First-principles data

hybrid DFT (HSE06) gives a defect pair of substitutional B and a Fe interstitial defect in Si (silicon) (charge +1, spin 2, about Cs symmetry, nucleus: Fe with 1 B at 2.17 Å and 9 Si at 2.44 to 2.87 Å, part of the defect and with the most spin) a Voronoi spin population of the atom of 3.141 electrons, a s contribution to the site's PAW-sphere spin magnetisation of 0.017 electrons, a p-projected spin magnetization within the atom's PAW sphere of 0.019 electrons and a d-projected spin magnetization within the atom's PAW sphere of 3.081 electrons.